Computed values

rutile TiO2 with 1 La for Ti and 1 P for Ti in 8 formula units, lowest arrangement found, stress-free, space group P1, the ideal rutile cell's axes a ≤ b, single domain at 0 K and fixed strain by r2SCAN+rVV10 with PBEsol's Born charges and ε∞ (remark: this method missed its lab check; the rutile cell is partly reconstructed; undoped rutile TiO2 comes out much too soft) -> permittivity between fields of ±1 MV/cm (along c) 28.2, polarization induced by 1 MV/cm (along c) 2.41 μC/cm², energy density stored at 1 MV/cm (along c) 1.20 J/cm³
Si(100)-(2×1) with the dangling bond of each dimer atom saturated by H, band of the skeletal bend at B bonded to two Cl and Si (mixed with the skeletal bend at Si bonded to B and three Si; motion of the slab's own bonds; one mode per cell) at the reacting site after the step Si-H* + BCl3 → Si-BCl2* + HCl, A_cell = 1.2 nm² by rev-vdW-DF2 (remark: the product may have lower forms; less sure, as it couples to atoms that were held) -> harmonic wavenumber 410 cm-1
β-Si3N4 [P63/m], interstitial Li, charge +1, no free-carrier scattering, 1e20 defects/cm³ by HSE06 (partly with r2SCAN force constants) + T-matrix and Boltzmann transport (remark: the same calculation in r2SCAN missed its lab check on dopants that give free carriers; the defect's scattering is probably a little low; this method makes the pure crystal's conductivity far too high; rough, as an atom is too loosely held to be harmonic) -> lattice thermal conductivity at 300 K (perpendicular to c) 122 W/(m K), lattice thermal conductivity at 300 K (along c) 280 W/(m K)
loss of one Br atom from adsorbed SiBrCl2 to the surface, forming SiCl2* and Br*, on Si-terminated Mo5Si3(110) by r2SCAN+rVV10//rev-vdW-DF2 (remark: not checked against measurements) -> reaction energy (each species adsorbed separately) -1.03 eV
hydroxylated α-Al2O3(0001) with 15.3 bridging OH/nm², reaction O-AlMeCl* + H2O → O-AlCl(OH)* + CH4 (co-reactant's ligand exchange; following O-H* + AlMe2Cl → O-AlMeCl* + CH4; the grafted Al is bonded to one O and two OH of the surface), lateral cell area of 1.37 nm² by r2SCAN+rVV10 -> H-C distance at the transition state (a bond that the reaction forms) 1.54 Å, Al-O distance at the transition state (a bond that the reaction forms) 2.09 Å, O-H distance at the transition state (a bond that the reaction breaks) 1.11 Å, Al-C distance at the transition state (a bond that the reaction breaks) 2.26 Å, lower bound on the transition state's imaginary frequency 599 cm-1
a-MoO3 with 4.1 OH/nm² (Mo native oxide model), reaction O-H* + MoCl5 → O-MoCl4* + HCl at a full inhibitor layer of 3-hexyne (bound by hexyne + H* → C6H11*; 2.7 per nm²), lateral cell area 1.46 nm², under 10 Pa of gas by transition-state theory on r2SCAN+rVV10 (remark: not checked against measurements; a higher saddle may lie on the way; from a constrained structure, not a true saddle; one patch of a glass that a learned potential made; the products lie above the transition state; with estimated vibrations) -> Arrhenius activation energy of the reaction from the adsorbed state (400 °C) 0.81 eV, log10 of the prefactor of the reaction from the adsorbed state in s⁻¹ (400 °C) 14.2, log10 of the rate constant of the reaction from the adsorbed state in s⁻¹ (400 °C) 8.1, log10 of the reaction probability per collision (400 °C) -4.4
the gas-phase dissociative ionization e⁻ + BH(NHMe)2 → BH(NHMe) + NHMe⁺ (rearranged) + 2 e⁻ by PBE0-D3(BJ)//ωB97X-D3(BJ) (remark: not checked against measurements) -> thermochemical threshold energy at 0 K 11.18 eV
bare non-crystalline InGaZnO4, surface O atom (bonded to Ga and In, and to Al of the adsorbate; 0.2 Å below the adsorbate-free surface's top heavy atom) beside reacted AlMe3 (split into C2H6Al (on O and Zn) and CH3 (on In)), at a coverage of 0.86/nm² by PBEsol ΔSCF on r2SCAN+rVV10 geometries (remark: its lab check passed, but had no case like this; one small patch, and a learned potential made the glass; other products may be lower) -> core-level O 1s binding energy (from the vacuum level of the adsorbate-free surface, calibrated to one measured line) 536.77 eV, core-level O 1s binding-energy shift (relative to the substrate's own line) 0.68 eV
single gas-phase pair of neutral He and Ba atoms, lowest electronic state found, interaction energy divided by the bare nuclear Coulomb repulsion by scalar-relativistic r2SCAN (remark: not checked against measurements) -> screening function (1.4 Å apart) 0.00754, screening function (1.5 Å apart) 0.00582, screening function (1.6 Å apart) 0.00445, screening function (1.8 Å apart) 0.00257, screening function (2 Å apart) 0.00151, screening function (2.2 Å apart) 0.000955
V2N [No. 162], vacancy-mediated migration of ruthenium, occupying the V lattice site, associated with a missing V atom by DFT (r2SCAN) -> Bader charge of Ru (in the lowest state) -0.19 e, magnetic moment of Ru (in the lowest state) 0.0 μB, relaxation volume (in the lowest state) -1.6 Å³, shortest Ru-N distance (in the lowest state) 2.03 Å
bare NiO(100), reaction Ni* + Al(CH3)3(g) → [1 Al in Ni's place, with 1 CH3 adsorbed]* + Ni(CH3)2(g) at a top Ni atom (originally bonded to 5 O), 1.38 nm² cell by RPBE//r2SCAN+rVV10 (remark: not checked against measurements; another spin state is close in energy) -> reaction energy of the conversion -0.96 eV
baddeleyite-type HfO2, complex formed by the hydrogen interstitial and the hydrogen interstitial (H_{i}–H_{i}), total magnetic moment 1 μB for q = -1 and 0 μB for q = -2, metastable configuration at q = -1 by DFT (r2SCAN) (remark: one charge is never the lowest (negative U); it has rearranged away from the named sites; the pair isn't bound at some charges; the host also self-traps holes; such energies were too low in their lab check) -> vertical emission energy if radiative (hole capture at charge -2) 0.84 eV, vertical photoionization energy (hole release from charge -1) 4.01 eV
3-atom Ru cluster on the Ta(110) surface, energetically best arrangement flat on the substrate by r2SCAN+rVV10 -> shortest Ru-Ru distance within the cluster 2.90 Å, shortest distance to a surface Ta atom 2.41 Å, net Bader charge on the cluster -2.56 e, net Hirshfeld spin moment on the cluster 0.0 μB, adhesion energy against the free cluster frozen in this shape (positive if bound) 17.58 eV
a-Ta2O5 with an OH site density of 4.7 sites/nm², HfCl4 adsorbed on a full inhibitor layer of acetylacetone (enol) (bound by Hacac + OH* → C5H7O2* + H2O; 3.1 per nm²), slab cell with a surface area of 1.27 nm² by transition-state theory on ωB97M-V//r2SCAN+rVV10 (remark: not checked against measurements; one patch of a glass that a learned potential made; the slab has a lower form; with estimated vibrations) -> Arrhenius activation energy of molecular desorption (250 °C) 2.01 eV, log10 of the rate constant of molecular desorption in s⁻¹ (150 °C) -6.1, log10 of the rate constant of molecular desorption in s⁻¹ (250 °C) -1.5, log10 of the rate constant of molecular desorption in s⁻¹ (350 °C) 1.6
InP, hydrogen interstitial (H_{i}), lowest-energy configuration for each charge state by hybrid DFT (HSE06) -> lowest principal value of the elastic dipole (positive if it expands the crystal) (charge +1, Fermi level at the valence band top) 5.1 eV, middle principal value of the elastic dipole (positive if it expands the crystal) (charge +1, Fermi level at the valence band top) 5.1 eV, highest principal value of the elastic dipole (positive if it expands the crystal) (charge +1, Fermi level at the valence band top) 8.4 eV
amorphous AlN, reaction Al-N + H2O → Al-OH + H-N of one molecule with one Al-N bond, at one 2.04 Å bond picked for a low transition state, with the attacked Al bonded to 4 N, and the leaving N to 4 Al at angles of 87°, 114° and 116° to the bond by PBE0-D3(BJ) on r2SCAN+rVV10 geometries (remark: the same calculation in r2SCAN+rVV10 missed its lab check on reaction energies; a learned potential made the glass; other bonds change too; the search is unsure in glasses with a metal) -> reaction energy (from the free gas and the empty glass, negative if favourable) -1.22 eV
layer of Cl adatoms on the Si-terminated TiSi(210) surface (b < c < a setting), lateral cell area: 0.97 nm² by RPBE//rev-vdW-DF2 (remark: not checked against measurements; at best metastable in rev-vdW-DF2; may be far too high, as forms that rebuild the surface were set aside) -> mean formation energy per adsorbate (13.3 per nm², against Cl2(g)) -0.73 eV
wurtzite-structure GaN with 8.33% of its cation sites occupied by Yb, cell relaxed to zero stress, single Ga44Yb4N48 SQS, all units switched together via the layered hexagonal phase by r2SCAN+rVV10 (remark: this method missed its lab check; real films switch at far lower fields) -> intrinsic coercive field from the path's steepest slope (forward) 36.0 MV/cm, intrinsic coercive field from the path's steepest slope (backward) 36.0 MV/cm
gas-phase reaction LiEt → Li + Et by PBE0-D3(BJ) -> Li-C distance to the leaving ligand in the reactant 1.981 Å, total Wiberg-Mayer bond order to the leaving ligand 0.46, relaxed force constant of the bond that breaks 104 N/m, Bader charge on the leaving ligand in the reactant -0.89 e, electronic dissociation energy to unrelaxed fragments 196 kJ/mol
reaction MoO2(acac)2* → MoO2(CH3C(O)CC(CH3)O)(acac)* + H* on Mo(110) precovered with 9.1 H per nm², 1.75 nm² cell, acac: acetylacetonate by optB88-vdW//rev-vdW-DF2 (remark: the same calculation in rev-vdW-DF2 missed its lab check on clean surfaces' barriers) -> activation barrier from the adsorbed reactant 0.71 eV, energy of the transition state relative to the gas-phase reactant -4.88 eV, energy of the transition state less that on the clean surface, both relative to the gas 0.39 eV
TaC [No. 225], boron atoms randomly occupying carbon lattice sites, 24% of C sites, equivalent to 12.0 per 100 total lattice sites by DFT (PBEsol) -> density of states at the Fermi level 0.29 states/(eV atom)
formation of Rh* and Cl* from RhCl* on the Rh(211) surface with Si preadsorbed at an areal density of 23.4 nm⁻², lateral cell area: 1.07 nm² by r2SCAN+rVV10//rev-vdW-DF2 (remark: the same calculation in rev-vdW-DF2 missed its lab check on clean surfaces' barriers; the layer has a lower arrangement that the search missed; the surface itself rearranges; the layer rearranges into a lower form than its reference; only an estimate, as no saddle converged; the slab's lower magnetic state isn't used; a reactant or product has no intact minimum; the top lies below the separated reactants or products) -> energy of the transition state less that on the clean surface, both relative to the gas -2.02 eV
N(CH3)2 adsorbate on NiSi2(111), Si-terminated by rev-vdW-DF2 -> shortest bond from adsorbate N to surface Si 1.74 Å, longest C-H bond length within the adsorbate 1.11 Å, longest C-N bond length within the adsorbate 1.46 Å
amorphous In-Ga-Zn oxide (In:Ga:Zn = 3:1:2), In atom (bonded to 5 O at 2.09 to 2.26 Å), defect-free, quenched sample 6 by r2SCAN with semicore states (remark: such values missed their lab check, which had only other elements; a learned potential made the glass) -> quadrupole coupling C_Q of ¹¹⁵In -256 MHz